First-principles data

Formula	Space group	System	Method	Remark	Result
Ta3VN4O4	Cm, #8	uniaxial strain ∥ [010]: +3%, transverse dimensions constant	r2SCAN	-	energy difference ΔE with respect to the unstrained lattice 12.12 meV/atom; uniaxial stress σ (positive in tension) 10.19 GPa
PbSi7C8	R3m, #160	ε_biax = +1% in the (0001) plane	PBEsol	-	energy difference ΔE with respect to the unstrained lattice 3.300 meV/atom; average of the two in-plane principal stresses (tension taken as positive) 4.922 GPa
MgLa2O4	I4/mmm, #139	uniaxial strain ∥ [110]: +0.8%	SevenNet-0 (machine-learned potential)	-	energy difference ΔE with respect to the unstrained lattice 0.403 meV/atom; uniaxial stress σ (positive in tension) 1.161 GPa
HfCoNiSi2	I-4m2, #119	uniaxial strain ∥ [001]: +3%	MACE-MPA-0 (machine-learned potential)	-	energy difference ΔE with respect to the unstrained lattice 6.396 meV/atom; uniaxial stress σ (positive in tension) 5.086 GPa
In4GaAl2P7	R3m	+3% uniaxial strain along [11-20], other dimensions held	SevenNet-0+D3(BJ) (machine-learned potential)	-	energy difference ΔE with respect to the unstrained lattice 7.052 meV/atom; uniaxial stress σ (positive in tension) 3.223 GPa
RhPt2	P-3m1	+2.25% biaxial strain in the (0001) plane	CHGNet 0.3.0 (machine-learned potential)	-	energy difference ΔE with respect to the unstrained lattice 10.17 meV/atom; average of the two in-plane principal stresses (tension taken as positive) 4.426 GPa
ordered Hf0.5Zr0.25Ti0.25O2	Cmmm, #65	ε_biax = +1.2% in the (010) plane	PBEsol	-	energy difference ΔE with respect to the unstrained lattice 5.572 meV/atom; average of the two in-plane principal stresses (tension taken as positive) 6.433 GPa
YCuOS	Pmm2	+0.8% biaxial strain in the (001) plane	MACE-MPA-0 (machine-learned potential)	-	energy difference ΔE with respect to the unstrained lattice 1.242 meV/atom; average of the two in-plane principal stresses (tension taken as positive) 1.443 GPa
ordered Mg0.5Zn0.5Cl2	C2/m, #12	under biaxial strain of +1.6% in the (100) plane, other dimensions fixed	PBE+D3(BJ)	-	energy difference ΔE with respect to the unstrained lattice 3.222 meV/atom; average of the two in-plane principal stresses (tension taken as positive) 1.430 GPa
Si7Ge4Sn3	Cm, #8	ε_biax = +3.6% in the (010) plane	PBE	-	energy difference ΔE with respect to the unstrained lattice 26.82 meV/atom; average of the two in-plane principal stresses (tension taken as positive) 4.593 GPa
SrAg2Si2	I4/mmm, #139	ε_biax = +3% in the (001) plane	PET-MAD-S 1.6 (machine-learned potential)	-	energy difference ΔE with respect to the unstrained lattice 11.95 meV/atom; average of the two in-plane principal stresses (tension taken as positive) 3.001 GPa
NaC	I41/acd, #142	ε_biax = +0.75% in the (001) plane	PBE	-	energy difference ΔE with respect to the unstrained lattice 0.367 meV/atom; average of the two in-plane principal stresses (tension taken as positive) 0.476 GPa
VN	P63/mmc, #194	under biaxial strain of -3% in the (0001) plane, other dimensions fixed	PET-OMat-S (machine-learned potential)	-	energy difference ΔE with respect to the unstrained lattice 37.27 meV/atom; average of the two in-plane principal stresses (tension taken as positive) -24.56 GPa
MnFe5Se6	P-3m1, #164	ε_biax = +2.4% in the (0001) plane	MACE-MPA-0 (machine-learned potential)	-	energy difference ΔE with respect to the unstrained lattice 6.201 meV/atom; average of the two in-plane principal stresses (tension taken as positive) 2.424 GPa
NaAuTe	P63/mmc	+1% uniaxial strain along [0001]	vdW-DF	-	energy difference ΔE with respect to the unstrained lattice 0.313 meV/atom; uniaxial stress σ (positive in tension) 0.317 GPa
ScInN2	P4/mmm	+1% uniaxial strain along [001], other dimensions held	PET-MAD-S 1.6 (machine-learned potential)	-	energy difference ΔE with respect to the unstrained lattice 1.176 meV/atom; uniaxial stress σ (positive in tension) 3.081 GPa
Ti2CN	P3m1, #156	uniaxial strain ∥ [0001]: -1.2%	GFN1-xTB (tight binding)	-	energy difference ΔE with respect to the unstrained lattice 1.255 meV/atom; uniaxial stress σ (positive in tension) -3.914 GPa
ilmenite CdSnO3	R-3, #148	uniaxial strain ∥ [0001]: +1.5%	LDA	-	energy difference ΔE with respect to the unstrained lattice 1.018 meV/atom; uniaxial stress σ (positive in tension) 1.955 GPa
cubic SrTiO3	Pm-3m, #221	ε_biax = -1% in the (001) plane	PBE	-	energy difference ΔE with respect to the unstrained lattice 2.955 meV/atom; average of the two in-plane principal stresses (tension taken as positive) -3.683 GPa
SrPbGeO4	P212121, #19	ε_biax = +2.25% in the (010) plane	PET-MAD-S 1.6 (machine-learned potential)	-	energy difference ΔE with respect to the unstrained lattice 6.868 meV/atom; average of the two in-plane principal stresses (tension taken as positive) 3.014 GPa
ordered Hf0.5Ti0.5WO4	Pm, #6	uniaxial strain ∥ [010]: -3%, transverse dimensions constant	PET-OMat-S (machine-learned potential)	doubtful: it relaxed to a cell whose proportions differ from the given one's by over 8%	energy difference ΔE with respect to the unstrained lattice 13.63 meV/atom; uniaxial stress σ (positive in tension) -12.22 GPa
PbSiGe2	P3m1	+2.4% shear strain between [11-20] and [1-100]	MACE-MPA-0 (machine-learned potential)	-	energy difference ΔE with respect to the unstrained lattice 1.044 meV/atom; stress in shear 0.517 GPa
LiLaBi2	P4/nmm, #129	uniaxial strain ∥ [110]: +0.75%	PET-OMat-S (machine-learned potential)	-	energy difference ΔE with respect to the unstrained lattice 0.392 meV/atom; uniaxial stress σ (positive in tension) 0.492 GPa
NbW3Si8	Cmmm, #65	uniaxial strain ∥ [010]: +2%, transverse dimensions constant	MACE-MPA-0 (machine-learned potential)	-	energy difference ΔE with respect to the unstrained lattice 10.30 meV/atom; uniaxial stress σ (positive in tension) 11.67 GPa